RPBE//r2SCAN+rVV10 run on hydroxylated α-cristobalite SiO2(101) with 4.9 single silanols per nm², etch step (*O)2Si(OH)2 + H2O(g) + H2O(g) → (*O)Si(OH)3 + *OH + H2O(g) (H2O breaking the Si-O back bond, with a second H2O as the proton's relay; once the site has reacted with 1 H2O), surface area of 1.63 nm² per cell (remark: not checked against measurements) finished: combined adsorption energy of the two reactant molecules before reaction (negative = exothermic) = -0.70 eV, E_rxn, isolated reactants to isolated products = 0.26 eV, minimum ΔE_rxn over the sites sampled (separated reactants → separated products) = 0.16 eV, E(adsorbed products) − E(separated reactants) = -0.01 eV, reaction energy of the product desorption step = 0.28 eV